Computed values

chalcopyrite-type zinc germanium diphosphide, In incorporated on the Zn sublattice / a hydrogen-like model (on r²SCAN's band mass) (remark: a hydrogen-like estimate) / donor ionisation energy (E_C − E_D) 0.03 eV / min(E_T − E_V, E_C − E_T) for the deepest defect level 0.03 eV
GeIn4S4 (No. 205), P incorporated on the Ge sublattice / a hydrogen-like model (on r²SCAN's band mass) (remark: a hydrogen-like estimate) / donor ionisation energy (E_C − E_D) 0.02 eV / min(E_T − E_V, E_C − E_T) for the deepest defect level 0.02 eV
PZT 60/40 (Pb5Zr3Ti2O15) (No. 8), Cu incorporated on the Pb sublattice / r²SCAN, against HSE06's band edges / donor ionisation energy (E_C − E_D) 2.85 eV / acceptor level above the VBM 2.20 eV / min(E_T − E_V, E_C − E_T) for the deepest defect level 1.67 eV / defect PL peak position 0.76 eV / classical capture barrier height in the configuration coordinate diagram 0.10 eV
Al2N3Y (No. 36), P interstitial / r²SCAN, against HSE06's band edges / donor ionisation energy (E_C − E_D) 1.12 eV / acceptor level above the VBM 2.27 eV / min(E_T − E_V, E_C − E_T) for the deepest defect level 1.54 eV
barium triselenide (BaSe3) (No. 113), La incorporated on the Ba sublattice / r²SCAN, against HSE06's band edges / donor ionisation energy (E_C − E_D) 0.40 eV / min(E_T − E_V, E_C − E_T) for the deepest defect level 0.40 eV
PbZrO3 (Pbam), interstitial P / r²SCAN, against HSE06's band edges / donor ionisation energy (E_C − E_D) 1.28 eV / acceptor level above the VBM 2.58 eV / min(E_T − E_V, E_C − E_T) for the deepest defect level 1.88 eV
CuInSe4Sn (No. 82), Cd interstitial / r²SCAN, against HSE06's band edges / donor ionisation energy (E_C − E_D) 0.19 eV / min(E_T − E_V, E_C − E_T) for the deepest defect level 0.19 eV
Ba3O12SrTi4 (No. 107), Cs incorporated on the Ba sublattice / r²SCAN, against HSE06's band edges / donor ionisation energy (E_C − E_D) 3.06 eV / acceptor level above the VBM 0.26 eV / min(E_T − E_V, E_C − E_T) for the deepest defect level 0.26 eV
Mg3SSe2 (No. 9), Pd incorporated on the Mg sublattice / r²SCAN+rVV10, against HSE06's band edges / donor ionisation energy (E_C − E_D) 3.07 eV / acceptor level above the VBM 2.25 eV / min(E_T − E_V, E_C − E_T) for the deepest defect level 1.60 eV
MgS (F-43m), As on S's site / r²SCAN, against HSE06's band edges / donor ionisation energy (E_C − E_D) 3.34 eV / acceptor level above the VBM 2.28 eV / min(E_T − E_V, E_C − E_T) for the deepest defect level 2.25 eV / defect PL peak position 1.70 eV / classical capture barrier height in the configuration coordinate diagram 1.26 eV
bismuth orthoniobate (BiNbO4) (No. 52), Cu interstitial / r²SCAN, against HSE06's band edges / donor ionisation energy (E_C − E_D) 0.85 eV / acceptor level above the VBM 3.50 eV / min(E_T − E_V, E_C − E_T) for the deepest defect level 1.87 eV
Ga3InN4 (No. 8), Ru incorporated on the Ga sublattice / r²SCAN, against HSE06's band edges / donor ionisation energy (E_C − E_D) 0.22 eV / min(E_T − E_V, E_C − E_T) for the deepest defect level 0.66 eV
ZnIn4P4S (R3m), interstitial Al / a hydrogen-like model (on r²SCAN's band mass) (remark: a hydrogen-like estimate) / donor ionisation energy (E_C − E_D) 0.01 eV
alpha-YDS, Mn incorporated on the Y sublattice / r²SCAN, against HSE06's band edges / donor ionisation energy (E_C − E_D) 5.48 eV / acceptor level above the VBM 2.47 eV / min(E_T − E_V, E_C − E_T) for the deepest defect level 2.47 eV
AlInP2 (No. 115), Ni incorporated on the Al sublattice / r²SCAN, against HSE06's band edges / donor ionisation energy (E_C − E_D) 2.21 eV / acceptor level above the VBM 0.76 eV / min(E_T − E_V, E_C − E_T) for the deepest defect level 0.76 eV / defect PL peak position 1.27 eV / classical capture barrier height in the configuration coordinate diagram 1.70 eV
TiS2 (R-3m), interstitial Al / a hydrogen-like model (on r²SCAN+rVV10's band mass) (remark: a hydrogen-like estimate) / donor ionisation energy (E_C − E_D) 0.00 eV / min(E_T − E_V, E_C − E_T) for the deepest defect level 0.04 eV
Mg4Nb2O9 (No. 165), Si interstitial / r²SCAN, against HSE06's band edges / donor ionisation energy (E_C − E_D) 1.07 eV / min(E_T − E_V, E_C − E_T) for the deepest defect level 1.64 eV
pyrochlore-type scandium pyrosilicate, S interstitial / r²SCAN, against HSE06's band edges / donor ionisation energy (E_C − E_D) 3.05 eV / acceptor level above the VBM 4.29 eV / min(E_T − E_V, E_C − E_T) for the deepest defect level 2.62 eV
PtSi64 (No. 166), Co interstitial / r²SCAN, against HSE06's band edges / donor ionisation energy (E_C − E_D) 0.38 eV / acceptor level above the VBM 0.58 eV / min(E_T − E_V, E_C − E_T) for the deepest defect level 0.38 eV
alpha-PbO2-type SnO2 (Pbcn), interstitial Cl / a hydrogen-like model (on r²SCAN's band mass) (remark: a hydrogen-like estimate) / donor ionisation energy (E_C − E_D) 0.02 eV
Ag3Hg2In3Te8 (No. 81), I interstitial / a hydrogen-like model (on r²SCAN+rVV10's band mass) (remark: a hydrogen-like estimate) / donor ionisation energy (E_C − E_D) 0.01 eV / min(E_T − E_V, E_C − E_T) for the deepest defect level 0.01 eV
fergusonite lutetium orthotantalate (No. 15), interstitial O / r²SCAN, against HSE06's band edges / donor ionisation energy (E_C − E_D) 4.81 eV / acceptor level above the VBM 2.71 eV / min(E_T − E_V, E_C − E_T) for the deepest defect level 2.71 eV
Sc2TeS2 (Immm), interstitial Cu / a hydrogen-like model (on r²SCAN+rVV10's band mass) (remark: a hydrogen-like estimate) / donor ionisation energy (E_C − E_D) 0.03 eV / min(E_T − E_V, E_C − E_T) for the deepest defect level 0.03 eV
wurtzite BeO (P63mc), interstitial Co / r²SCAN, against HSE06's band edges / donor ionisation energy (E_C − E_D) 3.35 eV / acceptor level above the VBM 7.13 eV / min(E_T − E_V, E_C − E_T) for the deepest defect level 3.66 eV
BaO4Sn3 (No. 190), Al interstitial / a hydrogen-like model (on r²SCAN's band mass) (remark: a hydrogen-like estimate) / donor ionisation energy (E_C − E_D) 0.05 eV
Cd3ZnTe4 (I-42m), Tl on Zn's site / r²SCAN+rVV10, against HSE06's band edges / donor ionisation energy (E_C − E_D) 0.60 eV / min(E_T − E_V, E_C − E_T) for the deepest defect level 0.60 eV
Bi6Ca4O13 (No. 38), I interstitial / r²SCAN, against HSE06's band edges / donor ionisation energy (E_C − E_D) 1.46 eV / acceptor level above the VBM 1.44 eV / min(E_T − E_V, E_C − E_T) for the deepest defect level 1.44 eV
BaO2Sr (No. 166), Na interstitial / a hydrogen-like model (on r²SCAN's band mass) (remark: a hydrogen-like estimate) / donor ionisation energy (E_C − E_D) 0.01 eV / min(E_T − E_V, E_C − E_T) for the deepest defect level 0.01 eV
Hf2ON2 (P1), interstitial Ag / r²SCAN, against HSE06's band edges / donor ionisation energy (E_C − E_D) 0.45 eV / acceptor level above the VBM 2.66 eV / min(E_T − E_V, E_C − E_T) for the deepest defect level 0.53 eV
Cu2HgSe2SiTe2 (No. 5), Co interstitial / r²SCAN+rVV10, against HSE06's band edges / donor ionisation energy (E_C − E_D) 0.06 eV / min(E_T − E_V, E_C − E_T) for the deepest defect level 0.06 eV
BeCl4Li2 (No. 62), H interstitial / r²SCAN, against HSE06's band edges / donor ionisation energy (E_C − E_D) 4.20 eV / min(E_T − E_V, E_C − E_T) for the deepest defect level 3.62 eV / acceptor level above the VBM 3.62 eV / formation energy of H_i⁺ at the VBM -1.15 eV
indium titanate (In2TiO5) (No. 62), Zn incorporated on the In sublattice / r²SCAN, against HSE06's band edges / donor ionisation energy (E_C − E_D) 2.54 eV / min(E_T − E_V, E_C − E_T) for the deepest defect level 1.15 eV / dopant acceptor level above the VBM 1.15 eV